| Compound | Symmetry | System | Functional | Remark | Result |
|---|---|---|---|---|---|
| In$_2$B$_3$N$_5$ | C2, No. 5 | - | PET-MAD-S 1.6 (machine-learned potential) | - | formation energy -0.50 eV per atom |
| ordered In$_{0.25}$Ga$_{0.75}$Te$_{0.25}$Se$_{0.75}$ | P3m1, No. 156 | strained +2.4% in shear between [1$\bar{1}$00] and [11$\bar{2}$0] | PBE+D3 | doubtful: the gap is so narrow that the bands may be inverted | hole mass (harmonic mean over directions) 0.093 m_e |